- CsGe3Rh4 in P4/mmm, #123: GGA-PBEsol ρ_calc 7.65 g/cm^3, energy above the convex hull of competing phases 87 meV/atom, total DOS at the Fermi energy 0.27 per eV per atom
- AlGa2Mn3 in Cmmm, #65: r²SCAN volume per atom 14.1 Å³ per atom
- Co7Ge4 in P63/mmc, #194: r²SCAN ρ_calc 9.02 g/cm^3, energy above the convex hull of competing phases 70 meV/atom, atomization energy per atom 4.42 eV per atom, total DOS at the Fermi energy 0.45 per eV per atom
- InMoNbO7 in P21/m, #11, (001)-oriented surface: r²SCAN+rVV10 ionisation energy I at the semilocal level 9.08 eV, electron affinity (semilocal DFT) 7.34 eV